DFT results

r2SCAN run on hexagonal AlTa2C (P63/mmc), vacancy-assisted cadmium migration, on Al's site, paired with a vacancy of Al (remark: this method missed its lab check) finished: activation energy of diffusion at a fixed vacancy concentration = 0.73 eV